crystal	space group	case	theory	remark	result
bare TiN(100) surface	-	C atom (in C5H9O2; bonded to 3 H and C; one of 3 alike) of reacted tBuCOOH (split into C5H9O2 (on Ti) and H (on Ti)), at a coverage of 0.86/nm²	r2SCAN on r2SCAN+rVV10 geometries	other products may be lower; the hole is probably overscreened in this small cell; a charge-transfer final state, so the main line may lie higher	q_Bader(C) with the core hole (hole charge included) -1.13 e; gain in QTAIM electron population of the adsorbate due to the core hole (exaggerates the charge transfer) 0.47
single Co adatom on the Co_0.75Cu_0.25 surface alloy on Co(0001) (alloyed in the top layer only)	-	-	transition-state theory on RPBE	not checked against measurements; the added element's arrangement is assumed	hop frequency per pathway in the easiest direction at 25 °C 1000 s⁻¹; hop frequency per pathway in the easiest direction at 100 °C 78000 s⁻¹; hop frequency per pathway in the easiest direction at 250 °C 1.1e+07 s⁻¹; hop frequency per pathway in the easiest direction at 400 °C 1.8e+08 s⁻¹
Pca2₁ ZrO2 with 6.25% Y on cation sites, compensated by vacancies on 1.56% of O sites	-	biaxially strained (0%) (111) film, single Zr30Y2O63 SQS, coherent polarization reversal through the tetragonal structure	r2SCAN+rVV10	-	mean anion–cation relative displacement 0.529 angstrom; Z* of an anion averaged over its travel -1.97 e
C vacancy near the SiO2/4H-SiC(0001) and (000-1) interfaces	-	within the 4H-SiC layer, 6.4 Å from its Si-polar (0001) face adjoining SiO2 at interface 1, site bonded to 4 Si	HSE06	one site in one model	net spin polarization N↑ − N↓ in charge state 0 0.00 Bohr magnetons; R_min(Si-Si) across the vacancy (charge 0) 2.71 angstrom
bare m-HfO2(-111)	-	band of the symmetric N-C stretch of CH3 bonded to N (mixed with the rock of CH3 bonded to N; one mode per cell) at the reacting site after the step SiMe3(NMe2) → SiMe3* + NMe2*, computational cell 1.3 nm² in area	PBEsol	such values missed their lab check in r2SCAN+rVV10; the product may have lower forms	harm. freq. 890 cm^-1
elementary step *Ni(tmeda)Cl2 + *AlI2 → *Ni(tmeda)Cl + *AlClI2 on NiAl(110) (Al/Ni-terminated)	-	tmeda: tetramethylethylenediamine	harmonic transition-state theory on rev-vdW-DF2	this method missed its lab check on barriers; a pose with a barely broken bond is lower; further bonds break past the saddle	lg(k_rev/s⁻¹) at 300 °C, site-normalised, unit coverages 2.2
gaseous Pt(MeCp)⁻	-	rearranged, anion of: (methylcyclopentadienyl)platinum	ωB97M-V//ωB97X-D3(BJ)	-	2S+1 (ground state) 1
amorphous In-Ga oxide (In:Ga = 1:5)	-	O atom (neighbours Ga at 1.77 Å (which has 3 O), Ga at 1.79 Å (4 O); 3.15 Å from the defect) at an O vacancy (charge +1; the missing O was bonded to 1 In and 2 Ga; nearest metals Ga at 1.5 Å, Ga at 2.0 Å, In at 2.5 Å, Ga at 3.3 Å and Ga at 3.6 Å)	LAK on r2SCAN geometries	a learned potential made the glass; this form is never the stable one in HSE06	integrated s spin density within the atom's PAW sphere 0.003 electrons; p component of the local spin magnetization in the PAW sphere 0.058 electrons
β-Si3N4	-	vacancy–aluminum complex (v_N–Al_Si), charge +1, spin 1/2, on the N site with 3 Si at a mean 1.73 Å, about Cs symmetry, nucleus: Si with 4 N at 1.72 to 1.76 Å, 2.97 Å from the atom with the most spin, mean of 2 alike	HSE06	this charge is never the stable one	net spin within the atom's Voronoi cell 0.003 electrons; PAW-sphere s spin population of the atom 0.001 electrons; integrated p spin density inside the atomic PAW sphere 0.001 electrons; d-projected spin magnetization within the atom's PAW sphere 0.001 electrons
WO2Cl2* + Si* → WO2Cl* + SiCl* on Si-terminated tetragonal WSi2(112)	-	-	harmonic transition-state theory on rev-vdW-DF2	this method missed its lab check on barriers; the surface itself rearranges	log10 of the forward rate constant in site⁻¹ s⁻¹ at 200 °C and unit coverages 4.9; log10 of the forward rate constant in site⁻¹ s⁻¹ at 300 °C and unit coverages 6.3; log10 of the forward rate constant in site⁻¹ s⁻¹ at 400 °C and unit coverages 7.3; lg(k_rev/s⁻¹) at 300 °C, site-normalised, unit coverages 4.0
Mo(110), with half a layer of O in threefold hollows (2×1)	-	C atom (bonded to 2 H and 2 C; one of 2 alike) of intact adsorbed BuNH2, coverage 0.89 per nm²	r2SCAN on r2SCAN+rVV10 geometries	the hole is probably overscreened in this small cell	q_Bader(C) with the core hole (hole charge included) -1.08 e; gain in QTAIM electron population of the adsorbate due to the core hole (exaggerates the charge transfer) 0.24
the gas-phase dissociation SO⁺ → S + O⁺	-	-	ωB97M-V//ωB97X-D3(BJ)	not checked against measurements; unsure, as CCSD(T) disagrees	dissociation energy (T = 0 K) 8.90 eV
Pca2₁ ZrO2 with 12.5% Bi on cation sites, compensated by vacancies on 3.12% of O sites	-	fully relaxed, single Zr28Bi4O62 SQS	LDA	not checked against measurements; uncertain, as one strain is very soft	bulk modulus (Voigt–Reuss–Hill average) 189 GPa; Hill shear modulus, G_H 84 GPa
Σ55 (9-52)[11-2] symmetric tilt grain boundary in bcc Nb	-	-	RPBE	not checked against measurements	work of separation (W_sep) 3.08 J/m²
AlHCl2 adsorbed on the Rh (111) facet	-	-	detailed balance with unit sticking on r2SCAN+rVV10//rev-vdW-DF2	the same calculation in rev-vdW-DF2 missed its lab check on binding energies; the slab's lower magnetic state isn't used	log10 k_des (s⁻¹) at 200 °C -18.1; log10 k_des (s⁻¹) at 300 °C -12.1; log10 k_des (s⁻¹) at 400 °C -7.9
bare Ru(0001)	-	Si atom (bonded to N and 3 C) of intact adsorbed SiMe3(NMe2), coverage 0.99 per nm²	r2SCAN ΔSCF on r2SCAN+rVV10 geometries	its lab check passed, but had no case like this; the hole is probably overscreened in this small cell	Fermi-referenced Si 2p3/2 XPS binding energy calibrated to a single measured peak 101.15 eV
gaseous Bi(vinyl)⁻	-	anion of: vinylbismuth	ωB97M-V//ωB97X-D3(BJ)	-	2S+1 (ground state) 2
an extra Ge atom in hydrogenated amorphous silicon nitride (SiN:H) with 20% H	-	mean over cells' lowest sites	PBEsol on r2SCAN geometries	not checked against measurements; the glass is a bond-switching model; the guest binds to a flaw of the glass in some cells; a charge between them is left out, as it didn't stay on the guest; inside a band	(+2/+4) CTL above the VBM -0.65 eV
H-passivated Si(111) surface with one H bonded to each top-layer Si	-	band of the antisymmetric C-H stretch of CH3 bonded to Si (6 modes per cell) at the reacting site after the step Si-H* + SiMe3(NMe2) → Si-SiMe3* + HNMe2, computational cell 1.2 nm² in area	rev-vdW-DF2	the product may have lower forms	d_avg of the bonds involved in the stretching mode 1.102 angstrom
amorphous phase of InGaZnO4 (270 K/ps quench)	-	O atom (neighbours Zn at 2.09 Å (which has 4 O), In at 2.11 Å (5 O), In at 2.19 Å (6 O), In at 2.22 Å (5 O); 2.65 Å from the defect) at an O vacancy (charge 0; the missing O was bonded to 2 In and 1 Ga; nearest metals Ga at 1.7 Å, In at 2.0 Å, In at 2.5 Å, Zn at 2.9 Å and In at 3.0 Å)	LAK on r2SCAN geometries	such values missed their lab check; a learned potential made the glass; the sign means little, as η is near 1	nuclear quadrupole coupling constant C_Q of ¹⁷O -2.30 MHz; quadrupolar asymmetry 0.99
dissociation of adsorbed Cu(CH3CH(CH2)NC(CH3)NCH(CH3)CH3) into adsorbed Cu and adsorbed CH3CH(CH2)NC(CH3)NCH(CH3)CH3 on Al-terminated θ-CuAl2(001)	-	-	harmonic transition-state theory on RPBE//rev-vdW-DF2	the saddle has no imaginary mode on a rigid slab; the surface itself rearranges	log10 of the forward rate coefficient in s⁻¹ at 200 °C 4.5; log10 of the forward rate coefficient in s⁻¹ at 300 °C 5.9; log10 of the forward rate coefficient in s⁻¹ at 400 °C 6.8
α-quartz SiO2	P3221	germanium–germanium complex (Ge_Si–Ge_Si), charge -1, spin 1/2, about C1 symmetry, nucleus: O with 1 Si at 1.58 Å and 1 Ge at 1.80 Å, 1.8 Å from the atom with the most spin	PBEsol on HSE06 geometries	this charge is never the stable one	¹⁷O hyperfine coupling (A_xx + A_yy + A_zz)/3 -56.3 MHz; A_dip(¹⁷O) (A∥ = A_iso + 2A_dip) -3.17 MHz; C_Q(¹⁷O) -5.85 MHz; net spin within the atom's Voronoi cell 0.025 electrons
Ru substituting for one Mo atom at a depth of 3.1 Å in Si-terminated tetragonal MoSi2(112)	-	-	rev-vdW-DF2	this method missed its lab check on pure metals	energy to replace one molybdenum atom with ruthenium using the elemental solids as reservoirs -0.07 eV; energy of segregation from the corresponding site 5.0 Å deep to this site (negative if favorable) -0.14 eV
zinc-blende ZnSe	F-43m	tin atom occupying a zinc lattice site (Sn_Zn)	HSE06	the host's gap may be too narrow	(+1/+2) CTL above the VBM 1.22 eV; (+1/+2) CTL below the CBM 1.20 eV; (0/+1) CTL above the VBM 1.50 eV; (0/+1) CTL below the CBM 0.92 eV
the gas-phase dissociative electron attachment e⁻ + FeCpCl(CO)2 → FeCpCl(CO)⁻ + CO	-	-	PBE0-D3(BJ)//ωB97X-D3(BJ)	not checked against measurements; a ground state's spin is unsure	thermochemical threshold at 0 K -0.87 eV
gaseous CrBr4	-	name: chromium tetrabromide	ωB97X-D3(BJ)	-	distance between the central Cr atom and a coordinating Br atom 2.235 angstrom; Br-Cr-Br bond angle (min.) 109 degrees; ∠(Br–Cr–Br)_max 110 degrees
monoclinic Ga2O3	-	hydrogen–beryllium complex (H_i–Be_Ga), Ga site with CN = 4, q = 0, Cs defect geometry	PBEsol at r2SCAN's lattice	-	d(H–O) at the defect 0.985 angstrom; H···O distance from the defect H atom to the nearest acceptor it points toward 2.233 angstrom; mean Be–O distance (defect Be to 2 O neighbours) 1.610 angstrom
In-Ga-Zn oxide (amorphous, 1:3:2 metal atomic ratio)	-	Ga atom (bonded to 4 O; 3.81 Å from the defect) at an O vacancy (charge 0; the missing O was bonded to 1 In and 2 Ga; nearest metals Ga at 1.5 Å, Ga at 1.6 Å, In at 2.7 Å, Zn at 3.3 Å and In at 3.5 Å)	HSE06 on r2SCAN geometries	such values missed their lab check; a learned potential made the glass	⁷¹Ga QCC (C_Q) 15.7 MHz
L12 Pt3Ga	-	r2SCAN-relaxed structure	HSE06 + Boltzmann transport with a constant relaxation time	the same calculation in r2SCAN missed its lab check on Hall coefficients for a constant mean free path; the lattice has imaginary phonons at 295 K in one or more functionals	295 K ordinary Hall coeff. (low field, − for electrons, + for holes) 1.10 ×10⁻¹⁰ m³/C
gaseous SrH	-	name: strontium monohydride	ωB97M-V without VV10//ωB97X-D3(BJ)	not checked against measurements	orientationally averaged static electronic polarizability 24.3 Å³
MeSH adsorbed on bare W(110)	-	molecularly adsorbed at 0.88 per nm²	r2SCAN+rVV10	at best metastable, as a reacted form is lower in r2SCAN+rVV10	shortest S_ads–W_surf bond distance 2.43 angstrom; largest change in S–H bond distance upon adsorption 0.020 angstrom; largest change in S–C bond distance upon adsorption 0.010 angstrom; largest change in C–H bond distance upon adsorption 0.003 angstrom
TiCl4 on AlN(0001) with the top Al atoms 75% OH- and 25% H2O-covered	-	molecularly adsorbed at 1.00 per nm²	rev-vdW-DF2//r2SCAN+rVV10	not checked against measurements; the slab has an unscreened polarization field; the surface is metastable, as it has a lower form; a bond of the surface opens	adsorption energy, defined as E(adsorbate/surface) − E(surface) − E(free adsorbate) -0.34 eV